Simulation summary

a-Si$_{0.74}$Mg$_{0.18}$B$_{0.08}$O$_{1.407}$N$_{0.248}$; r2SCAN+rVV10 (remark: a learned potential made the glass; the cells have voids); harmonic heat capacity (500 K) 1.00 J/(g K); harmonic heat capacity (600 K) 1.07 J/(g K)
a-Si$_{0.62}$Mg$_{0.17}$Y$_{0.11}$B$_{0.1}$O$_{1.255}$N$_{0.314}$; r2SCAN+rVV10 (remark: a learned potential made the glass); harmonic heat capacity (500 K) 0.898 J/(g K); harmonic heat capacity (600 K) 0.954 J/(g K)
a-W$_{62}$N$_{38}$; r²SCAN (remark: a learned potential made the glass); harmonic heat capacity (100 K) 0.0963 J/(g K); harmonic heat capacity (150 K) 0.125 J/(g K); harmonic heat capacity (200 K) 0.145 J/(g K); harmonic heat capacity (250 K) 0.160 J/(g K); harmonic heat capacity (300 K) 0.170 J/(g K); harmonic heat capacity (400 K) 0.184 J/(g K)
a-Ge$_{33}$Sb$_{20}$Se$_{47}$; r2SCAN+rVV10 (remark: a learned potential made the glass); harmonic heat capacity (100 K) 0.213 J/(g K); harmonic heat capacity (150 K) 0.249 J/(g K); harmonic heat capacity (200 K) 0.266 J/(g K); harmonic heat capacity (250 K) 0.275 J/(g K); harmonic heat capacity (300 K) 0.280 J/(g K); harmonic heat capacity (400 K) 0.285 J/(g K)
amorphous 51La$_2$O$_3$–49Ta$_2$O$_5$ (mol%); r2SCAN+rVV10 (remark: a learned potential made the glass); harmonic heat capacity (100 K) 0.146 J/(g K); harmonic heat capacity (150 K) 0.205 J/(g K); harmonic heat capacity (200 K) 0.249 J/(g K); harmonic heat capacity (250 K) 0.281 J/(g K); harmonic heat capacity (300 K) 0.305 J/(g K); harmonic heat capacity (400 K) 0.335 J/(g K)
Fe$_{73}$Co$_{15}$Ta$_{12}$ amorphous alloy; r²SCAN (remark: a learned potential made the glass; some cells are partly ordered); harmonic heat capacity (100 K) 0.197 J/(g K); harmonic heat capacity (150 K) 0.262 J/(g K); harmonic heat capacity (200 K) 0.294 J/(g K); harmonic heat capacity (250 K) 0.312 J/(g K); harmonic heat capacity (300 K) 0.322 J/(g K); harmonic heat capacity (400 K) 0.333 J/(g K)
amorphous In55Ga45 oxide; r2SCAN+rVV10 (remark: a learned potential made the glass); harmonic heat capacity (500 K) 0.474 J/(g K); harmonic heat capacity (600 K) 0.488 J/(g K)
amorphous 41.4In$_2$O$_3$–43.8GeO$_2$–14.8Ga$_2$O$_3$ (mol%); r2SCAN+rVV10 (remark: a learned potential made the glass); harmonic heat capacity (500 K) 0.486 J/(g K); harmonic heat capacity (600 K) 0.502 J/(g K)
a-Si$_{29}$In$_{14}$Te$_{38}$Se$_{19}$; r2SCAN+rVV10 (remark: a learned potential made the glass); harmonic heat capacity (100 K) 0.187 J/(g K); harmonic heat capacity (150 K) 0.221 J/(g K); harmonic heat capacity (200 K) 0.242 J/(g K); harmonic heat capacity (250 K) 0.254 J/(g K); harmonic heat capacity (300 K) 0.262 J/(g K); harmonic heat capacity (400 K) 0.271 J/(g K)
amorphous Si95Ti5 oxide; r2SCAN+rVV10 (remark: a learned potential made the glass; the cells have voids); harmonic heat capacity (100 K) 0.259 J/(g K); harmonic heat capacity (150 K) 0.407 J/(g K); harmonic heat capacity (200 K) 0.532 J/(g K); harmonic heat capacity (250 K) 0.638 J/(g K); harmonic heat capacity (300 K) 0.727 J/(g K); harmonic heat capacity (400 K) 0.864 J/(g K)
amorphous Ta64Zr26Al10 oxide; r2SCAN+rVV10 (remark: a learned potential made the glass); harmonic heat capacity (500 K) 0.401 J/(g K); harmonic heat capacity (600 K) 0.416 J/(g K)
a-Si$_{0.89}$Ca$_{0.11}$O$_{0.598}$N$_{0.861}$; r2SCAN+rVV10 (remark: a learned potential made the glass); harmonic heat capacity (500 K) 0.943 J/(g K); harmonic heat capacity (600 K) 1.01 J/(g K)
amorphous 75SiO$_2$–25MgO (mol%); r2SCAN+rVV10 (remark: a learned potential made the glass); harmonic heat capacity (500 K) 0.994 J/(g K); harmonic heat capacity (600 K) 1.05 J/(g K)
amorphous As37S39Se24; r2SCAN+rVV10 (remark: a learned potential made the glass); harmonic heat capacity (100 K) 0.257 J/(g K); harmonic heat capacity (150 K) 0.320 J/(g K); harmonic heat capacity (200 K) 0.355 J/(g K); harmonic heat capacity (250 K) 0.375 J/(g K); harmonic heat capacity (300 K) 0.388 J/(g K); harmonic heat capacity (400 K) 0.402 J/(g K)
amorphous 85TiO$_2$–15ZrO$_2$ (mol%); r2SCAN+rVV10 (remark: a learned potential made the glass); harmonic heat capacity (500 K) 0.761 J/(g K); harmonic heat capacity (600 K) 0.790 J/(g K)
amorphous 25.2Al$_2$O$_3$–21.1Ta$_2$O$_5$–37.4HfO$_2$–16.3La$_2$O$_3$ (mol%); r2SCAN+rVV10 (remark: a learned potential made the glass); harmonic heat capacity (500 K) 0.408 J/(g K); harmonic heat capacity (600 K) 0.424 J/(g K)
Fe$_{74}$B$_{15}$Nb$_{11}$ amorphous alloy; r²SCAN (remark: a learned potential made the glass); harmonic heat capacity (100 K) 0.224 J/(g K); harmonic heat capacity (150 K) 0.311 J/(g K); harmonic heat capacity (200 K) 0.362 J/(g K); harmonic heat capacity (250 K) 0.393 J/(g K); harmonic heat capacity (300 K) 0.412 J/(g K); harmonic heat capacity (400 K) 0.435 J/(g K)
amorphous 93.6TiO$_2$–6.4Sc$_2$O$_3$ (mol%); r2SCAN+rVV10 (remark: a learned potential made the glass); harmonic heat capacity (500 K) 0.820 J/(g K); harmonic heat capacity (600 K) 0.851 J/(g K)
amorphous Ga19Ge14Te67; r2SCAN+rVV10 (remark: a learned potential made the glass); harmonic heat capacity (100 K) 0.179 J/(g K); harmonic heat capacity (150 K) 0.203 J/(g K); harmonic heat capacity (200 K) 0.213 J/(g K); harmonic heat capacity (250 K) 0.219 J/(g K); harmonic heat capacity (300 K) 0.222 J/(g K); harmonic heat capacity (400 K) 0.225 J/(g K)
amorphous Si93Al7 oxynitride with 93% N; r2SCAN+rVV10 (remark: a learned potential made the glass); harmonic heat capacity (500 K) 0.956 J/(g K); harmonic heat capacity (600 K) 1.03 J/(g K)
a-Si$_{88}$N$_{12}$ (mass density 2.424 g cm⁻³); r2SCAN+rVV10 (remark: a learned potential made the glass); harmonic heat capacity (500 K) 0.848 J/(g K); harmonic heat capacity (600 K) 0.875 J/(g K)
a-Ge$_{40}$Sb$_{26}$Se$_{20}$Te$_{14}$; r2SCAN+rVV10 (remark: a learned potential made the glass); harmonic heat capacity (500 K) 0.260 J/(g K); harmonic heat capacity (600 K) 0.262 J/(g K)
Fe$_{68}$Si$_{20}$B$_{12}$ amorphous alloy; r²SCAN (remark: a learned potential made the glass; some cells are partly ordered); harmonic heat capacity (500 K) 0.524 J/(g K); harmonic heat capacity (600 K) 0.533 J/(g K)
a-Si$_{53}$N$_{26}$H$_{13}$O$_8$ (mass density 2.185 g cm⁻³); r2SCAN+rVV10 (remark: a learned potential made the glass); harmonic heat capacity (100 K) 0.251 J/(g K); harmonic heat capacity (150 K) 0.418 J/(g K); harmonic heat capacity (200 K) 0.559 J/(g K); harmonic heat capacity (250 K) 0.675 J/(g K); harmonic heat capacity (300 K) 0.768 J/(g K); harmonic heat capacity (400 K) 0.901 J/(g K)
amorphous As20Ga15Ge9Te56; r2SCAN+rVV10 (remark: a learned potential made the glass); harmonic heat capacity (500 K) 0.238 J/(g K); harmonic heat capacity (600 K) 0.239 J/(g K)
amorphous 59SnO$_2$–20.5In$_2$O$_3$–20.5MgO (mol%); r2SCAN+rVV10 (remark: a learned potential made the glass); harmonic heat capacity (500 K) 0.465 J/(g K); harmonic heat capacity (600 K) 0.480 J/(g K)
a-As$_{10}$Ge$_6$Te$_{76}$Se$_8$; r2SCAN+rVV10 (remark: a learned potential made the glass); harmonic heat capacity (500 K) 0.214 J/(g K); harmonic heat capacity (600 K) 0.215 J/(g K)
amorphous 76HfO$_2$–24SiO$_2$ (mol%); r2SCAN+rVV10 (remark: a learned potential made the glass); harmonic heat capacity (100 K) 0.127 J/(g K); harmonic heat capacity (150 K) 0.189 J/(g K); harmonic heat capacity (200 K) 0.239 J/(g K); harmonic heat capacity (250 K) 0.278 J/(g K); harmonic heat capacity (300 K) 0.308 J/(g K); harmonic heat capacity (400 K) 0.348 J/(g K)
amorphous W64Fe18P11N7; r²SCAN (remark: a learned potential made the glass; some cells are partly ordered); harmonic heat capacity (500 K) 0.182 J/(g K); harmonic heat capacity (600 K) 0.184 J/(g K)
amorphous As5S50Te45; r2SCAN+rVV10 (remark: a learned potential made the glass); harmonic heat capacity (500 K) 0.315 J/(g K); harmonic heat capacity (600 K) 0.317 J/(g K)
amorphous Si80Ge12P8 oxide; r2SCAN+rVV10 (remark: a learned potential made the glass; the cells have voids); harmonic heat capacity (500 K) 0.901 J/(g K); harmonic heat capacity (600 K) 0.960 J/(g K)
amorphous 83.5In$_2$O$_3$–16.5ZnO (mol%); r2SCAN+rVV10 (remark: a learned potential made the glass); harmonic heat capacity (100 K) 0.167 J/(g K); harmonic heat capacity (150 K) 0.242 J/(g K); harmonic heat capacity (200 K) 0.298 J/(g K); harmonic heat capacity (250 K) 0.338 J/(g K); harmonic heat capacity (300 K) 0.367 J/(g K); harmonic heat capacity (400 K) 0.401 J/(g K)